First-principles data

According to LDA, Mg and Zr co-doped wurtzite AlN (16.7% and 16.7% of cation sites, respectively) ((0001) film at 0% biaxial strain, one quasi-random Al32Mg8Zr8N48 cell) (remark: not checked against measurements) has an ε⊥^S (static, E ⊥ c) of 9.85 and an εzz (static, z ∥ c) at constant strain of 13.54.